Simulation summary

| Formula | Symmetry | Method | Remark | ΔE_mix vs. Pmm2 CdHgZn2Se2Te2 and Pmm2 BeHgZn2Se2Te2 [meV atom⁻¹] |
|---|---|---|---|---|
| BeCdHg2Zn4Se4Te4 | Fmm2 | RPBE | doubtful: it includes the strain energy of another functional's geometry | 4.859 |